- orthorhombic Bi2Se3 (Pnma), sheet, 2 layers: DFT (LDA) ionization potential 5.53 eV
- GaN (gallium mononitride), thin film exposing the (001) face, slab thickness of about 8 Å: RPBE ionization potential 4.52 eV
- GaInAlN3 (#12), (100) surface, film 15.0 angstroms in thickness: DFT-PBEsol ionization potential 6.54 eV
- YNbO4 (yttrium orthoniobate) (#4), (100) surface, film 5.1 angstroms in thickness: DFT-PBEsol ionization potential 6.79 eV